DFT results

formula & system & theory & local moment μ(SiCl) (within atomic spheres, t = 120.16 fs) [μB] & local moment μ(SiCl) (within atomic spheres, t = 153.35 fs) [μB] \\
\hline
Si(100)-(2×1):Cl with one Cl per dimer Si atom & recoil ejection of SiCl from the surface, kick along the outward normal to the group SiCl as a whole, which has 3 Si-Si bonds to the surface and whose Si lies 1.94 Å below the highest atom, 1.18 nm² cell at 0 K, one trajectory after a recoil of 9.525 eV & r²SCAN molecular dynamics & 0.16 & 0.24 \\